First-principles data

A surface O atom (bonded to H and Si, and to Mg of the adsorbate; level with the adsorbate-free surface's top heavy atom; one of 2 alike) beside intact adsorbed MgCp2 on amorphous SiO<sub>2</sub> bearing 4.1 OH groups per square nanometer (coverage 0.69 per nm²) was studied in HSE06 ΔSCF on r²SCAN+rVV10 geometries (remark: its lab check passed, but had no case like this; one small patch, and a learned potential made the glass; the surface is metastable, as it has a lower form; partly dissociated, with a bond stretched by over 18%), where its core-level O 1s binding energy (from the vacuum level of the adsorbate-free surface, calibrated to one measured line) equals 538.03 eV and its core-level O 1s binding-energy shift (relative to the substrate's own line) equals -0.14 eV.
A surface O atom (bonded to Ga, and to Si of the adsorbate; 0.4 Å below the adsorbate-free surface's top heavy atom; one of 2 alike) beside the adsorbed product of the step O-H* + O-Si(SiCl3)Cl2* → (O)2Si(SiCl3)Cl* + HCl (earlier: Si2Cl6 binds at O-H and loses Cl as HCl; SiCl3 = trichlorosilyl) on amorphous InGaZnO4 with 6.9 OH per nm² (coverage 0.86 per nm²) was studied in r²SCAN ΔSCF on r²SCAN+rVV10 geometries (remark: its lab check passed, but had no case like this; one small patch, and a learned potential made the glass; the surface is metastable, as it has a lower form; the product may have lower forms), where its core-level O 1s binding energy (from the vacuum level of the adsorbate-free surface, calibrated to one measured line) equals 535.98 eV, its core-level O 1s binding-energy shift (relative to the substrate's own line) equals 1.44 eV, its initial-state part of the O 1s shift (relative to the substrate's own line) equals 0.51 eV and its final-state (screening) part of the O 1s shift (relative to the substrate's own line) equals 0.93 eV.
Within HSE06 ΔSCF on r²SCAN+rVV10 geometries, an O atom (bonded to C, and to Si of the surface; O-C 1.31 Å, O-surface Si 1.83 Å) of intact adsorbed Cr(CO)6 on p(2×2) asymmetric-dimer reconstruction of clean Si(100) (coverage 0.85 per nm²) (remark: its lab check passed, but had no case like this; less sure, as electrons probably drifted into a level that the hole pulls down) is found to have a core-level O 1s binding energy (from the vacuum level of the adsorbate-free surface, calibrated to one measured line) of 537.26 eV.
Within PBEsol ΔSCF on r²SCAN+rVV10 geometries, a surface O atom (bonded to 4 Ga; 2.9 Å below the surface's top heavy atom; one of 4 alike) of fluorinated β-Ga2O3(010), with 2.9 terminal F and 8.7 bridging F per nm² (remark: its lab check passed, but had no case like this; the surface is metastable, as it has a lower form) is found to have a core-level O 1s binding energy (from the vacuum level, calibrated to one measured line) of 538.21 eV and a core-level O 1s binding-energy shift (relative to the substrate's own line) of 0.31 eV.
An O atom (bonded to C; O-C 1.14 Å; one of 3 alike) of intact adsorbed Mo(CO)6 on Mo(110), with half a layer of O in threefold hollows (2×1) (coverage 0.89 per nm²) was studied in RPBE ΔSCF on r²SCAN+rVV10 geometries (remark: its lab check passed, but had no case like this; at best metastable, as a reacted form is lower), where its core-level O 1s binding energy (from the Fermi level, calibrated to one measured line) equals 532.72 eV.
A surface O atom (bonded to 4 Mg, and to Ti of the adsorbate; 0.4 Å above the adsorbate-free surface's top heavy atom) beside intact adsorbed Ti(NMe2)4 on bare MgO(100) (coverage 0.71 per nm²) was studied in PBEsol ΔSCF on r²SCAN+rVV10 geometries (remark: its lab check passed, but had no case like this), where its core-level O 1s binding energy (from the vacuum level of the adsorbate-free surface, calibrated to one measured line) equals 534.01 eV and its core-level O 1s binding-energy shift (relative to the substrate's own line) equals -0.03 eV.
Within PBEsol ΔSCF on r²SCAN+rVV10 geometries, an O atom (bonded to H, and to Ti of the surface) of intact adsorbed OH on clean C54-TiSi<sub>2</sub>(001) (coverage 0.64 per nm²) (remark: its lab check passed, but had no case like this; the thin slab distorts; the surface is metastable, as it has a lower form) is found to have a core-level O 1s binding energy (from the Fermi level, calibrated to one measured line) of 531.03 eV.
An O atom (bonded to C, and to W of the surface) of intact adsorbed Mo(CO)6 on bare W(110) (coverage 0.88 per nm²) was studied in r²SCAN ΔSCF on r²SCAN+rVV10 geometries (remark: its lab check passed, but had no case like this; at best metastable, as a reacted form is lower), where its core-level O 1s binding energy (from the Fermi level, calibrated to one measured line) equals 530.60 eV.
A surface O atom (bonded to H and Zn; accepting an H bond from O; 0.6 Å above the adsorbate-free surface's top heavy atom) beside intact adsorbed acetic acid on hydroxylated w-ZnO(0001) with a bridging OH coverage of 5.6 nm⁻² (coverage 0.92 per nm²) was studied in r²SCAN ΔSCF on r²SCAN+rVV10 geometries (remark: the slab has an unscreened polarization field; the slab's own field lowers the top's lines by roughly 0.2 eV against the substrate's; at best metastable, as a reacted form is lower; a bond of the surface opens), where its core-level O 1s binding energy (from the vacuum level of the adsorbate-free surface, calibrated to one measured line) equals 534.25 eV, its core-level O 1s binding-energy shift (relative to the substrate's own line) equals 0.97 eV and its initial-state part of the O 1s shift (relative to the substrate's own line) equals -0.40 eV.
Within PBEsol ΔSCF on HSE06 geometries, the mean line of the regular O atoms inside the amorphous Al2O3 in a stack of Al2O3 on 4H-SiC(0001) (remark: one small model of the interface) is found to have a core-level O 1s binding energy (from the valence band maximum of 4H-SiC, calibrated to one measured line) of 531.19 eV.
An O atom (bonded to 2 Si at 1.64 to 1.65 Å with an angle of 129°; 3.2 Å into the amorphous SiO2 from the electrode's outer plane) in a stack of a-SiO<sub>2</sub> between two Ru(0001) contacts (1.1 extra O/nm²) was studied in PBEsol ΔSCF on r²SCAN geometries (remark: atoms' shifts narrowly missed their lab check; one small model of the interface; the oxide's binding energies are probably too high), where its core-level O 1s binding energy (from the Fermi level, calibrated to one measured line) equals 531.66 eV.
A surface O atom (bonded to H and Hf, and to Hf of the adsorbate; 0.9 Å below the adsorbate-free surface's top heavy atom) beside the adsorbed product of the step O-HfCl3* + H2O → O-HfCl2(OH)* + HCl (earlier: HfCl4 binds at O-H and loses Cl as HCl) on amorphous HfO<sub>2</sub> bearing 6.7 OH groups per square nanometer (coverage 0.84 per nm²) was studied in PBEsol ΔSCF on r²SCAN+rVV10 geometries (remark: its lab check passed, but had no case like this; one small patch, and a learned potential made the glass; the product may have lower forms), where its core-level O 1s binding energy (from the vacuum level of the adsorbate-free surface, calibrated to one measured line) equals 536.60 eV and its core-level O 1s binding-energy shift (relative to the substrate's own line) equals 2.09 eV.
Within PBEsol ΔSCF on r²SCAN+rVV10 geometries, a surface O atom (bonded to 2 Al, and to Mo of the adsorbate; 0.1 Å below the adsorbate-free surface's top heavy atom; one of 2 alike) beside the adsorbed product of the step O-H* + O-MoF5* → (O)2MoF4* + HF (earlier: MoF6 binds at O-H and loses F as HF) on α-Al<sub>2</sub>O<sub>3</sub> (0001) (hydroxylated, bridging OH: 15.3 nm⁻²) (coverage 0.73 per nm²) (remark: its lab check passed, but had no case like this; the product may have lower forms) is found to have a core-level O 1s binding energy (from the vacuum level of the adsorbate-free surface, calibrated to one measured line) of 534.76 eV and a core-level O 1s binding-energy shift (relative to the substrate's own line) of 0.42 eV.
Within PBEsol ΔSCF on r²SCAN geometries, an O atom (bonded to 1 Ti at 1.83 Å and 1 Ta at 1.86 Å with an angle of 121°; 1.8 Å into the amorphous Ta2O5 from the electrode's outer plane) in a stack of TiN(001)/a-Ta<sub>2</sub>O<sub>5</sub>/TiN(001) (+5.2 O/nm²) (remark: atoms' shifts narrowly missed their lab check; one small model of the interface; the oxide's binding energies are probably too high) is found to have a core-level O 1s binding energy (from the Fermi level, calibrated to one measured line) of 529.87 eV.
An O atom (bonded to H and C) of gaseous 1-dimethylamino-2-methyl-2-propanol (Hdmamp) (isolated molecule) was studied in PBEsol ΔSCF on r²SCAN+rVV10 geometries, where its core-level O 1s binding energy (from the vacuum level, calibrated to one measured line) equals 537.76 eV and its core-level O 1s binding-energy shift (relative to O bonded to 2 H in gaseous H2O) equals -2.14 eV.
An O atom (in OH; bonded to H, and to Si of the surface) of reacted acetic acid (split into C2H3O (on Co and Si) and OH (on Si)) on clean Si-Co-Si trilayer-terminated CoSi<sub>2</sub>(111) (coverage 0.91 per nm²) was studied in PBEsol ΔSCF on r²SCAN+rVV10 geometries (remark: its lab check passed, but had no case like this; other products may be lower), where its core-level O 1s binding energy (from the Fermi level, calibrated to one measured line) equals 531.29 eV.
Within PBEsol ΔSCF on r²SCAN+rVV10 geometries, an O atom (in C3H7O; bonded to C, and to 3 Ru of the surface) of reacted acetone (turned into C3H7O (with H from the slab, on Ru)) on Ru(0001) slab with H adatoms in threefold fcc sites at full monolayer coverage (coverage 0.99 per nm²) (remark: other products may be lower) is found to have a core-level O 1s binding energy (from the Fermi level, calibrated to one measured line) of 531.45 eV.
An O atom (bonded to C) of gaseous acetone (isolated molecule) was studied in HSE06 ΔSCF on r²SCAN+rVV10 geometries, where its core-level O 1s binding energy (from the vacuum level, calibrated to one measured line) equals 537.80 eV and its core-level O 1s binding-energy shift (relative to O bonded to 2 H in gaseous H2O) equals -2.10 eV.
Within r²SCAN ΔSCF on r²SCAN+rVV10 geometries, an O atom (bonded to C and Si, and to Ir of the surface) of intact adsorbed SiMe3(OMe) on Ir(111), with a quarter layer of O in fcc hollows (2×2) (coverage 0.98 per nm²) (remark: its lab check passed, but had no case like this; a bond of the surface opens) is found to have a core-level O 1s binding energy (from the Fermi level, calibrated to one measured line) of 531.73 eV.
An O atom (bonded to O, and to Si of the surface) of intact adsorbed O3 on a-Si<sub>3</sub>N<sub>4</sub> with 4.3 NH<sub>2</sub>/nm² and 4.3 NH/nm² (coverage 0.86 per nm²) was studied in PBEsol ΔSCF on r²SCAN+rVV10 geometries (remark: its lab check passed, but had no case like this; one small patch, and a learned potential made the glass; the surface is metastable, as it has a lower form; at best metastable, as a reacted form is lower; less sure, as electrons probably drifted into a level that the hole pulls down), where its core-level O 1s binding energy (from the vacuum level of the adsorbate-free surface, calibrated to one measured line) equals 536.63 eV.
Within RPBE ΔSCF on r²SCAN+rVV10 geometries, an O atom (bonded to C; one of 2 alike) of intact adsorbed W(CO)6 on clean RuAl(110) (coverage 1.00 per nm²) (remark: its lab check passed, but had no case like this; at best metastable, as a reacted form is lower; a charge-transfer final state, so the main line may lie higher) is found to have a core-level O 1s binding energy (from the Fermi level, calibrated to one measured line) of 532.36 eV.
An O atom (bonded to 4 Hf at 2.07 to 2.37 Å; 3.1 Å into the amorphous HfO2 from the electrode's outer plane) in a stack of Pt/a-HfO<sub>2</sub>/Pt junction with (111)-oriented electrodes was studied in LAK ΔSCF on r²SCAN geometries (remark: atoms' shifts narrowly missed their lab check; one small model of the interface; the stack has a lower, rebuilt form; the oxide's binding energies are probably too high), where its core-level O 1s binding energy (from the Fermi level, calibrated to one measured line) equals 529.76 eV.
Within PBEsol ΔSCF on r²SCAN+rVV10 geometries, an O atom (bonded to W) of gaseous tetrafluorooxotungsten (WOF4) (isolated molecule) (remark: its lab check passed, but lacked some of these elements) is found to have a core-level O 1s binding energy (from the vacuum level, calibrated to one measured line) of 539.68 eV and a core-level O 1s binding-energy shift (relative to O bonded to 2 H in gaseous H2O) of -0.22 eV.
An O atom (bonded to 3 Ti at 2.09 to 2.40 Å and 2 Zr at 2.21 to 2.28 Å; 1.4 Å outside the electrode's outer plane that the polarization points away from) in a stack of orthorhombic Hf0.5Zr0.5O2 between TiN(111) electrodes with 5.6 more O per nm² was studied in PBEsol ΔSCF on r²SCAN geometries (remark: atoms' shifts narrowly missed their lab check; one small model of the interface; the oxide has a head-to-head domain wall; the oxide's binding energies are probably too high), where its core-level O 1s binding energy (from the Fermi level, calibrated to one measured line) equals 531.35 eV.
Within r²SCAN ΔSCF on r²SCAN+rVV10 geometries, a surface O atom (bonded to Ge, and to Si of the adsorbate; level with the adsorbate-free surface's top heavy atom) beside the adsorbed product of the step O-H* + SiH3(NiPr2) → O-SiH3* + HNiPr2 on germanium (100) surface (2×1) whose dimers each carry one hydrogen atom and one OH group, with all the groups on the same side of the row (coverage 0.78 per nm²) (remark: its lab check passed, but had no case like this; the product may have lower forms) is found to have a core-level O 1s binding energy (from the vacuum level of the adsorbate-free surface, calibrated to one measured line) of 535.57 eV.
A surface O atom (bonded to Ta, and to Al of the adsorbate; 1.2 Å below the adsorbate-free surface's top heavy atom) beside the adsorbed product of the step O-H* + AlMe3 → O-AlMe2* + CH4 on amorphous Ta<sub>2</sub>O<sub>5</sub> bearing 4.7 OH groups per square nanometer (coverage 0.79 per nm²) was studied in r²SCAN ΔSCF on r²SCAN+rVV10 geometries (remark: its lab check passed, but had no case like this; one small patch, and a learned potential made the glass; the surface is metastable, as it has a lower form; the product may have lower forms), where its core-level O 1s binding energy (from the vacuum level of the adsorbate-free surface, calibrated to one measured line) equals 534.64 eV, its core-level O 1s binding-energy shift (relative to the substrate's own line) equals -0.59 eV, its initial-state part of the O 1s shift (relative to the substrate's own line) equals -0.87 eV and its final-state (screening) part of the O 1s shift (relative to the substrate's own line) equals 0.28 eV.
Within HSE06 ΔSCF, the mean line of the regular O atoms inside the amorphous HfO2 in a stack of La-doped HfO2/SiO2 on Si(001) (remark: one small model of the interface; includes this model's interface dipole) is found to have a core-level O 1s binding energy (from the valence band maximum of Si, calibrated to one measured line) of 529.96 eV.
A surface O atom (bonded to 3 Zr, and to Ru of the adsorbate; 1.0 Å below the adsorbate-free surface's top heavy atom) beside intact adsorbed RuO4 on hydroxylated monoclinic ZrO<sub>2</sub>(-111) surface (4.5 bridging OH/nm²) (coverage 0.75 per nm²) was studied in PBEsol ΔSCF on r²SCAN+rVV10 geometries (remark: its lab check passed, but had no case like this; a bond of the surface opens), where its core-level O 1s binding energy (from the vacuum level of the adsorbate-free surface, calibrated to one measured line) equals 534.85 eV and its core-level O 1s binding-energy shift (relative to the substrate's own line) equals 0.02 eV.
Within PBEsol ΔSCF on r²SCAN+rVV10 geometries, an O atom (bonded to C; one of 4 alike) of gaseous tetracarbonylnickel (Ni(CO)4) (isolated molecule) (remark: its lab check passed, but lacked some of these elements) is found to have a core-level O 1s binding energy (from the vacuum level, calibrated to one measured line) of 540.31 eV and a core-level O 1s binding-energy shift (relative to O bonded to 2 H in gaseous H2O) of 0.41 eV.
An O atom (bonded to 4 Hf at 2.08 to 2.17 Å; 4.1 Å into the monoclinic HfO2(010) from the electrode's outer plane) in a stack of monoclinic HfO2(010) between Mo(110) electrodes was studied in LAK ΔSCF on r²SCAN geometries (remark: atoms' shifts narrowly missed their lab check; one small model of the interface; the oxide's binding energies are probably too high), where its core-level O 1s binding energy (from the Fermi level, calibrated to one measured line) equals 531.43 eV.
Within LAK ΔSCF on r²SCAN geometries, an O atom (bonded to 3 Hf at 2.06 to 2.22 Å; 3.0 Å from the defect's centre; 3.2 Å into the monoclinic HfO2(001) from the electrode's outer plane) at interstitial O (2.1 Å into the monoclinic HfO2(001) from the electrode's outer plane) in a stack of monoclinic HfO2(001) between Ti3AlC(001) electrodes (remark: atoms' shifts narrowly missed their lab check; one small model of the interface; includes a wider rearrangement of the stack; the stack's own moments are left out; the oxide's binding energies are probably too high) is found to have a core-level O 1s binding energy (from the Fermi level, calibrated to one measured line) of 531.28 eV.
An O atom (in O2; bonded to O, and to As and Ga of the surface) of reacted O3 (split into O2 (on As and Ga) and O (on Ga)) on clean GaAs(110) (coverage 0.74 per nm²) was studied in HSE06 ΔSCF on r²SCAN+rVV10 geometries (remark: its lab check passed, but had no case like this; other products may be lower; less sure, as electrons probably drifted into a level that the hole pulls down), where its core-level O 1s binding energy (from the vacuum level of the adsorbate-free surface, calibrated to one measured line) equals 537.74 eV.